Crystal & Symmetry & Theory & Remark & Result \\
\hline
olivine-type Na$_2$ZnCl$_4$ & - & DFT (r2SCAN) & - & strongest IR peak position 266 cm^-1; band strength A of the most intense IR absorption 100 km/mol; total IR intensity 826 km/mol; highest infrared-active longitudinal optical mode frequency 329 cm^-1 \\
RbErS$_2$ & R$\bar{3}$m, no. 166 & r2SCAN+rVV10 & without LO-TO splitting & highest optical phonon frequency at Γ 285 cm^-1 \\